PBE gives O substituting for C in Nb3CN2 (space group P-6m2) (1 in 4) (remark: doubtful: it includes the strain energy of another functional's geometry) a substitution energy E_sub of -3.60 eV.
LDA gives Ga-site Cd (Cd_Ga) (site 2 of 2) in In2Ga2SSe3 (space group P3m1) (sublattice concentration 1/8) (remark: doubtful: it includes the strain energy of another functional's geometry) a substitution energy E_sub of 0.84 eV.
PBEsol gives As-site Te (Te_As) in SrAg4AsSb (space group R3m) (sublattice concentration 1/4) a substitution energy E_sub of -0.05 eV.
r2SCAN+D3(BJ)-ATM predicts that Sc-site Cd (Cd_Sc) in ScSbO4 (space group I-4) (sublattice concentration 1/8) has a substitution energy E_sub of 8.82 eV.
PET-OMAD-S (machine-learned potential) predicts that W-site Mo (Mo_W) in NbWSSe3 (space group P3m1) (sublattice concentration 1/4) (remark: doubtful: it includes the strain energy of another functional's geometry) has a substitution energy E_sub of -0.38 eV.
r2SCAN gives I substituting for Te in a sheet of BiSbSe2Te (1 in 7) a substitution energy E_sub of 0.09 eV.
PET-OMat-S (machine-learned potential) predicts that Ta-site Ti (Ti_Ta) in TaWMo (space group I4mm) (sublattice concentration 1/9) has a substitution energy E_sub of 0.04 eV.
r2SCAN+D3(BJ) predicts that S-site N (N_S) in 1T-HfS2 (space group P-3m1) (sublattice concentration 1/18) (remark: doubtful) has a substitution energy E_sub of 1.86 eV.
LDA gives Li-site Mg (Mg_Li) (site 2 of 2) in CuAgLi2H4O4 (space group P2) (sublattice concentration 1/4) (remark: doubtful: it includes the strain energy of another functional's geometry) a substitution energy E_sub of -0.17 eV.
PET-OMAD-S (machine-learned potential) gives In-site Pb (Pb_In) (site 1 of 2) in In2Al2AsSb3 (space group R3m) (sublattice concentration 1/8) a substitution energy E_sub of 0.76 eV.
PBE predicts that P-site S (S_P) in Li2Zn2PAs (space group R3m) (+1.2% equibiaxial strain in (0001) ∥ cubic {111}, replacing 1 in every 4) has a substitution energy E_sub of 0.19 eV.
PBE predicts that Ti-site Nb (Nb_Ti) in osbornite (TiN) (sublattice concentration 1/16) (remark: doubtful) has a substitution energy E_sub of 1.48 eV.